{"formula": "cadmium mercury telluride CdHg₅Te₆", "sg": "P3m1", "case": "-0.8% uniaxial strain along [0001]", "xc": "DFT-PBEsol", "strain energy per atom [meV atom⁻¹]": 0.324, "uniaxial normal stress (compression negative) [GPa]": -0.375}
{"formula": "barium hafnium zirconium oxide Ba₂HfZrO₆", "sg": "P4/mmm", "case": "-2.4% biaxial strain in the (001) plane", "xc": "DFT-r2SCAN", "strain energy per atom [meV atom⁻¹]": 22.00, "average in-plane stress (σ_xx + σ_yy)/2 (tensile > 0) [GPa]": -10.35}